Simulation summary

amorphous InGaZnO4 (cooled at 270 K/ps), O atom (bonded to 1 In and 3 Zn; 2.69 Å from the defect) at an O vacancy holding two H (charge +2; as one H on metal and a hydroxyl; the missing O was bonded to 2 In, 1 Ga and 1 Zn; nearest metals Ga at 1.7 Å, Zn at 2.2 Å, In at 2.3 Å, In at 2.3 Å and In at 3.7 Å) by r²SCAN (remark: not checked against measurements; a learned potential made the glass; without the cell's charged background, about 0.2 eV higher per unit of positive charge; with the core hole its sign may differ) => initial-state O 1s binding-energy shift (relative to its element's mean in the defect-free film) 0.85 eV, initial-state O 1s binding-energy shift (relative to the same atom without the defect) 0.58 eV